{"formula": "reconstructed clean β-Si3N4(0001)", "case": "one impact of a neutral 75 eV Ar atom, impinging along the normal, 0.1 Å from the highest Si atom, its line 0.10 Å from an Si 0.6 Å down from the top and 1.66 Å from an N at the top, 0 K slab, depth counted downward from the host's highest atom, negative above it", "xc": "r2SCAN molecular dynamics", "remark": "one trajectory, not a mean", "ΔE_pot at 0.7 fs [eV]": -0.02, "ΔE_pot at 4.1 fs [eV]": 0.06, "ΔE_pot at 7.5 fs [eV]": 0.82, "ΔE_pot at 11 fs [eV]": 4.90, "ΔE_pot at 14.7 fs [eV]": 30.72, "ΔE_pot at 15.7 fs [eV]": 37.43}
{"formula": "Ga dangling bond (backed by two As and one O) with Si in place of the Ga near the interface of Al2O3 on Ga-terminated GaAs(001)", "case": "in GaAs, 0.5 Å from the lower cation-terminated GaAs(001)/Al2O3 interface (no. 2)", "xc": "HSE06 hybrid DFT", "remark": "one site in one model; this method missed its lab check", "thermodynamic charge-state transition energy (+1/0) from the valence band top of GaAs [eV]": 0.28}
{"formula": "(101) surface of α-cristobalite SiO2 with 4.9 Q³ silanols/nm²", "case": "band of the rock of CH3 bonded to O (6 modes per cell) at the reacting site before the step O-Hf(OMe)3* + H2S → O-Hf(OMe)2(SH)* + MeOH (earlier: Hf(OMe)4 monomer binds at O-H and loses OMe as MeOH), supercell cross-section 1.6 nm²", "xc": "r2SCAN+rVV10", "remark": "not checked against measurements", "out-of-plane IR intensity per cell [km/mol]": 6.8}
{"formula": "Si(100)-(2×1) with the dangling bond of every dimer atom saturated by one Cl", "case": "Si atom (in Cl2Si; bonded to 2 Cl, and to Cl and Si of the surface) of reacted SiCl2 (turned into Cl3Si (with Cl from the slab, on Si)), θ = 0.85 nm⁻²", "xc": "r2SCAN ΔSCF on r2SCAN+rVV10 geometries", "remark": "its lab check passed, but had no case like this; other products may be lower", "Si 2p3/2 BE (vs. E_vac of the adsorbate-free surface, one-point calibration to experiment) [eV]": 107.69, "Si 2p3/2 BE shift from the substrate signal [eV]": 2.77, "initial-state contribution to the Si 2p3/2 core-level shift relative to the substrate peak [eV]": 1.85, "ΔBE_final(Si 2p3/2) vs. substrate peak [eV]": 0.92}
{"formula": "elementary step Ru(cymene)(chd)(ads) → Ru(cyclo[C(C(CH3)2)CHCHC(CH3)CHCH])(chd)(ads) + H(ads) on Ru(0001) at a CO precoverage of 5.7 nm⁻²", "case": "1.59 nm² cell, chd: 1,3-cyclohexadiene, cymene: p-cymene", "xc": "RPBE//rev-vdW-DF2", "change in transition-state energy from the clean surface, with both energies relative to the gas [eV]": 1.31}
{"formula": "Hf0.25Zr0.75O2:Gd (Pca2₁, 6.25% cation-site substitution, 1.56% of O sites vacant for charge balance)", "case": "unstressed, one Zr23Hf7Gd2O63 special quasi-random structure, single-domain, long axis labelled 1, positive 3 along the polarization relative to the fluorite parent phase", "xc": "r2SCAN meta-GGA", "remark": "not checked against measurements", "stiffness matrix element C11 [GPa]": 342, "stiffness matrix element C22 [GPa]": 372, "stiffness matrix element C33 [GPa]": 370, "stiffness matrix element C23 [GPa]": 123, "stiffness matrix element C13 [GPa]": 105, "stiffness matrix element C12 [GPa]": 135}
{"formula": "RuAl (ruthenium aluminide)", "sg": "Pm-3m", "case": "Os substituting for Al (Os(Al)), chemical potentials bounded by the elemental phases or spontaneous vacancy formation, competing compounds not considered", "xc": "PBEsol on r2SCAN geometries", "remark": "not checked against measurements", "solution energy of Os under Ru-rich conditions, relative to bulk Os [eV]": 0.86, "solution energy of Os under Al-rich conditions, relative to bulk Os [eV]": 2.11}
{"formula": "amorphous In-Ga-Zn-O (In:Ga:Zn = 2:1:3)", "case": "O atom (neighbours Zn at 2.03 Å (which has 4 O), In at 2.10 Å (5 O), Zn at 2.17 Å (5 O), In at 2.17 Å (6 O); 3.36 Å from the defect) at an O vacancy (charge 0; the missing O was bonded to 2 In and 2 Zn; nearest metals Zn at 1.4 Å, In at 1.8 Å, Zn at 1.9 Å, In at 2.5 Å and In at 3.5 Å)", "xc": "LAK with a full core hole on r2SCAN geometries", "remark": "such values missed their lab check; a learned potential made the glass", "O K-edge XAS onset shift vs. the same atom in the defect-free structure [eV]": -0.41, "O K-edge XAS spectral centroid relative to that of the same atom in the absence of the defect [eV]": 0.12}
{"formula": "supported Nb5 cluster on the bare (10-10) facet of ZnO in the wurtzite (B4) structure", "case": "lowest-energy structure found, unreacted with the surface", "xc": "rev-vdW-DF2", "remark": "the same calculation in r2SCAN+rVV10 missed its lab check; a larger cell may hold a lower, longer shape; rests on an intact structure that is metastable against reacting with the surface; the program warned about an electronic state", "average energy per atom needed to remove all atoms of the cluster from the surface to vacuum as free atoms [eV]": 5.56}
{"formula": "hydroxylated (110) face of rutile SnO2 with 4.7 terminal OH and 4.7 bridging OH per nm²", "case": "reaction O-H* + ZnMe2 → O-ZnMe* + CH4 (first ligand exchange), periodic surface cell, 1.29 nm²", "xc": "HSE06-D3(BJ)//r2SCAN+rVV10", "remark": "not checked against measurements; sensitive to the slab's thickness", "E_ads before reaction (negative = bound) [eV]": -0.52, "E_rxn (separated products vs. separated reactants) [eV]": -1.66, "reaction energy excluding product desorption (separated reactants to adsorbed products) [eV]": -1.81, "desorption energy E_des (gaseous product) [eV]": 0.16}
{"formula": "H-terminated Ge(111) (one H per surface Ge atom)", "case": "etch step (*Ge)Ge(OH)3 + HCl(g) → *GeH + GeCl(OH)3(g) (HCl breaking the last Ge-Ge back bond), supercell cross-section 1.25 nm²", "xc": "rev-vdW-DF2//r2SCAN+rVV10", "remark": "not checked against measurements", "adsorption energy E_ads before reaction (negative = exothermic) [eV]": -0.44, "energy of reaction for infinitely separated reactants and products [eV]": 0.13, "final-state energy relative to the separated reactants (products still adsorbed) [eV]": -0.14, "desorption energy E_des of the volatile product [eV]": 0.27}
{"formula": "NH2NH adsorbed on Rh(211) precovered with 1.7 (EtCp) per nm²", "case": "1.78 nm² cell", "xc": "r2SCAN+rVV10//rev-vdW-DF2", "remark": "the same calculation in rev-vdW-DF2 missed its lab check on clean surfaces; the clean surface was searched harder than the layer; the slab's lower magnetic state isn't used; the clean surface's cell may differ in width", "shift in adsorption energy vs. the clean surface (positive if weaker) [eV]": 0.31}